Simulation summary

compound; symmetry; case; method; result
TiNbGa6; P4/mmm; neutral Ti-on-Ga antisite (next to 8 Ga and 4 Ti), 32-atom cell; GGA-PBEsol; density of states N(E) averaged over approximately EF ± 0.4 eV 0.329 states/eV per atom
Ta2RuNiSn2; I-42d; -; HSE12s; "elastic stiffness constant C33 294.3 GPa; elastic stiffness constant C44 85.96 GPa; ν_VRH 0.294; longitudinal wave speed cL in a polycrystal 5.081 km s⁻¹; speed of sound (shear waves, polycrystal) 2.744 km s⁻¹; elastic Debye temperature θD 345.5 K"